At the rev-vdW-DF2 level, a (10$\bar{1}$1)-oriented surface of WAl$_5$ (space group P6$_3$22) (outer planes as cut: Al/Al/Al/Al at depths of 0.0/0.3/0.7/1.0 Å) (remark: not checked against measurements) shows a WF of 4.3 eV.

At the r2SCAN-D4//ωB97X-D3(BJ) level, the CH$_2$Cl + Br⁺ + 2e⁻ channel in the electron ionization of gas-phase CH$_2$ClBr shows a thermodynamic energy threshold E$_{thr}$ at 0 K of 14.39 eV.

According to ωB97M-V//ωB97X-D3(BJ), the gas-phase dissociation InMe2(OtBu)⁻ → InMe2⁻ + OtBu (remark: not checked against measurements) has a ΔE$_{diss}$(0 K) of 2.76 eV.

According to r2SCAN + T-matrix, In on Ge's site in diamond-cubic Ge (space group Fd-3m) (charge -1) (remark: not checked against measurements) has a phonon-scattering resonance frequency f$_{res}$ of 1.8 THz.

At the r2SCAN+rVV10 level, bis(ethylcyclopentadienyl)ruthenium adsorbed on a full inhibitor layer of ethanethiol (bound by EtSH → C2H5S* + ½ H2; 6.3 per nm²) on pristine Ru(0001) (1.57 nm² supercell) shows a minimum molecule–inhibitor H–H distance of 2.04 Å, a z(Ru, precursor) − z(top heavy atom, undisturbed layer) of 3.7 Å and a net Bader charge of the adsorbed molecule of 0.00 e.

At the HSE level, a boron–nitrogen divacancy in zincblende BN (charge -1, spin 1/2, about Cs symmetry, nucleus: N with 3 B at 1.51 to 1.52 Å, with the most spin) shows a principal component of A(¹⁴N) with the smallest absolute value of 23.2 MHz, a ¹⁴N principal hyperfine coupling constant (middle by magnitude) of 23.3 MHz, a largest-magnitude principal value of the ¹⁴N hyperfine tensor of 124 MHz and a core polarisation term of the ¹⁴N isotropic HFCC of -33.2 MHz.

According to PBEsol ΔSCF on r2SCAN+rVV10 geometries, a C atom (bonded to 2 H and O, and to Si of the surface) of intact adsorbed HCHO on bare Si(100), with buckled dimers (p(2×2)) (coverage 0.85 per nm²) has a C 1s core-level binding energy (CLBE, from the surface's pre-adsorption vacuum level, aligned to one measured peak) of 290.18 eV.

At the r2SCAN+rVV10 level, the reaction O-H* + MoCl5 → O-MoCl4* + HCl at a full inhibitor layer of bis(dimethylamino)dimethylsilane (bound by SiMe2(NMe2)2 + H* → SiC4H12N* + C2H7N; 2.0 per nm²) on a-TiO$_2$ with an OH site density of 4.1 sites/nm² (1.46 nm² supercell) (remark: not checked against measurements; one patch of a glass that a learned potential made; the adsorbed precursor is ionized, so this holds only at about one per cell) shows an energy barrier with respect to the adsorbed state of 0.61 eV.